Mn₈La₂ErC₆ (No. 69); GGA-PBE; lattice constant a: 5.096 Å; lattice constant b: 9.493 Å; lattice constant c: 16.25 Å